First-principles data

Formula & Case & Functional & Remark & Bader electron transfer from the defect to the bottom electrode atoms & Bader electron transfer ΔN (defect → top-electrode atoms) & Bader charge of the displaced O [e] & Depth of the relocated O measured from the electrode's first metal plane into the electrode [Å] \\
\hline
a shorted capacitor of polar (Pca21) ZrO2 (001) between RuAl(110) electrodes & 8 cation planes thick, CsCl-type RuAl strained to fit the film, abrupt single-domain model, polarization counted from cubic fluorite, polarized from bottom to top, with one O moved from the film's outermost layer into the electrode at the bottom interface, one per 80 Å², neutral cell & r²SCAN+rVV10 & not checked against measurements & -0.52 & 0.19 & -1.42 & 0.91 \\